At the DD-PBE0 on HSE06 geometries level, a Fe_Ga-Ge_Ga pair in gallium nitride (GaN) (charge 0, spin 2, about C1 symmetry, nucleus: Ga with 4 N at 1.92 to 1.96 Å, 3.15 Å from the atom with the most spin, the higher in isotropic coupling's size of 2 such) (remark: the isotropic part lacks core polarization) shows an A_iso(⁶⁹Ga) of 11.1 MHz and a ⁶⁹Ga anisotropic hyperfine parameter b (A∥ = a + 2b) of 0.81 MHz.
At the r2SCAN on HSE06 geometries level, Zn on Ga's site next to interstitial Li in beta-Ga2O3 [C2/m] (charge +1, spin 1/2, on the Ga site with 4 O at a mean 1.84 Å, about C1 symmetry, nucleus: Ga with 4 O at 1.82 to 1.88 Å, 3.12 Å from the atom with the most spin) (remark: the isotropic part lacks core polarization; in a test radical the isotropic part was over 25% off the all-electron value) shows an A_iso(⁶⁹Ga) of -37.7 MHz and a ⁶⁹Ga anisotropic hyperfine parameter b (A∥ = a + 2b) of 0.88 MHz.
At the HSE06 level, As on Ga's site next to O on As's site in zinc-blende GaAs [F-43m] (charge 0, spin 1/2, about C3v symmetry, nucleus: Ga with 1 O at 1.98 Å and 3 As at 2.45 to 2.51 Å, 3.82 Å from the atom with the most spin, mean of 3 alike) (remark: this charge is never the stable one; the cell is far too small for this state; the isotropic part lacks core polarization) shows an A_iso(⁶⁹Ga) of 430 MHz and a ⁶⁹Ga anisotropic hyperfine parameter b (A∥ = a + 2b) of 6.29 MHz.